DFT results

crystal, case, functional, remark, vertical trap level ET − EV(Si) for charge 0 → -1 [eV], E_relax after vertical transition (0 → -1) [eV], vertical trap level ET − EV(Si) for charge -1 → 0 [eV], E_relax after vertical transition (-1 → 0) [eV], ΔQ = (Σ mi ΔR_i²)^½ between charge states 0 and -1 [amu^½ Å]
SiO2 layer on Si(001) (model no. 2), "Si dangling bond (backed by three Si, a model of the Pb1 centre) near the interface, distance from interface 2 into the Si: 1.1 Å", DFT-HSE06, one site in one model; this method failed its lab check, 1.39, 0.27, 0.69, 0.43, 2.8